MgCd2Zn3Se6 (Cm)
functional: PET-OMAD-S+D3(BJ) (machine-learned potential)
formation energy: -0.64 eV per atom